First-principles data

Task: estimate the r2SCAN+rVV10 result for butane adsorbed on hydroxylated α-Al2O3(0001), with 15.3 bridging OH per nm² (non-dissociative adsorption, θ = 0.73 nm⁻²).
Answer: net Bader charge of the adsorbate 0.00 e and change in vacuum level on adsorption 0.02 eV

Task: estimate the r2SCAN+rVV10 result for the reaction SiMe3(NMe2) → SiMe3* + NMe2* (dissociative adsorption) on W(110), with half a layer of O in threefold hollows (2×1) (1.13 nm² cell) (remark: not checked against measurements).
Answer: E_ads before reaction (negative = bound) -0.86 eV, reaction energy with the separated reactants as the zero of energy, to the product -1.51 eV and E_rxn at the most stable site found (product vs. separated reactants) -1.95 eV

Q: What does r²SCAN give for yttrium and tantalum co-doped ZrO2, antipolar orthorhombic phase (Pbca), at 6.25% and 6.25% of cation sites, respectively (relaxed lattice parameters and positions (zero stress), one Zr28Y2Ta2O64 SQS, no configurational averaging) (remark: not checked against measurements)?
A: The min(a_pc, b_pc, c_pc) is 5.054 Å, the second-longest pseudocubic lattice parameter is 5.105 Å and the long-axis lattice parameter of the pseudocubic cell is 5.271 Å.

Q: What does LAK with a full core hole on r2SCAN geometries give for an O atom (neighbours Ga at 1.81 Å (which has 4 O), Ga at 1.82 Å (4 O), Zn at 2.00 Å (4 O); 2.37 Å from the defect) at an O vacancy (charge +2; the missing O was bonded to 1 In, 1 Ga and 1 Zn; nearest metals Zn at 2.0 Å, In at 2.3 Å, Ga at 2.5 Å, Zn at 3.1 Å and In at 3.3 Å) in a-InGaZnO4 (cooling rate 270 K/ps) (remark: such values missed their lab check; a learned potential made the glass)?
A: The chemical shift of the O K absorption edge onset vs. the same atom with the defect absent is 0.17 eV and the O K-edge XAS centroid shift vs. the same atom in the defect-free structure is 0.16 eV.